DFT results

The reaction Ru(acac)(CO)2* + H2 → RuH(CO)2* + Hacac on amorphous Si3N4 with 4.3 NH2 and 4.3 NH per nm², carrying the product of N-H* + Ru(acac)2(CO)2 → N-Ru(acac)(CO)2* + Hacac (2.33 nm² surface unit cell, gas-phase pressure of 10 Pa) was studied in transition-state theory on rev-vdW-DF2//r²SCAN+rVV10 (remark: not checked against measurements; its edge-sharing tetrahedra may be unusually reactive; one patch of a glass that a learned potential made; the precursor's own reaction is doubtful; the slab has a lower form), where its Arrhenius parameter Ea for the rate constant from the adsorbed state at 250 °C equals 0.86 eV, its log10 k_fwd (k_fwd in s⁻¹, adsorbed reactant) at 250 °C equals 4.3, its common logarithm of the rate coefficient for the reverse process (per second) at 250 °C equals 8.4 and its log10 of the reactive sticking coefficient at 250 °C equals -9.1. Within r²SCAN+rVV10, Mo(CO)6 adsorbed on a full inhibitor layer of isopropanol (bound by iPrOH → C3H7O* + ½ H2; 5.0 per nm²) on bare TiN(100) surface (supercell area of 1.78 nm²) (remark: its electronic state is in doubt) is found to have a d_min(O_molecule–H_inhibitor) of 2.62 angstrom, a height of the precursor Mo atom above the topmost heavy atom of the undisturbed layer of 3.8 angstrom and a net Bader charge on the adsorbed molecule of -0.05 e.